DFT results

Calculations on MgNiO2 [P4/mmm] (temperature: 300, grain: 20) with Boltzmann equation in PET-OMat, on a structure that the potential relaxed and DFT didn't (remark: without scattering by spins) yield a MLIP-based phonon thermal conductivity in the b direction at 300 K from Boltzmann transport theory of 33.97 W m⁻¹ K⁻¹, a lattice contribution to the c-axis thermal conductivity at 300 K from Boltzmann transport theory with a machine learning potential (MLP) of 30.26 W m⁻¹ K⁻¹ and a mean LTC in 20 nm grains at 300 K from Boltzmann transport calculations using a machine-learned force field of 9.18 W m⁻¹ K⁻¹.